Computed values

methylated amorphous SiO2 with 2.8 Si-CH3/nm² and 1.4 OH/nm² (model of SiOCH), reaction O-H* + Ru(PhEt)(Et-chd) → O-Ru(Et-chd)(PhEt·H)* (Ru(PhEt)(Et-chd) = (1-ethyl-1,4-cyclohexadiene)(ethylbenzene)ruthenium), 1.45 nm² cell, gas at 10 Pa by transition-state theory on HSE06-D3(BJ)//r2SCAN+rVV10 (remark: r2SCAN+rVV10 missed its lab check on sticking probabilities; a lower path may exist; one patch of a glass that a learned potential made; the slab may have a lower form; with estimated vibrations) -> log10 of the rate constant of the reaction from the adsorbed state in s⁻¹ (250 °C) -1.9